DFT results

compound & space group & system & theory & remark & effective mass of electrons [m₀] \\
\hline
monoclinic Sn₃SiS₄Se₄ & No. 10 & -0.75% biaxial strain in the (100) plane & mBJ & - & 0.46 \\
tetragonal Be₈CoIrAl₂ intermetallic & No. 115 & +1% uniaxial strain along [100] & LAK & doubtful & 0.38 \\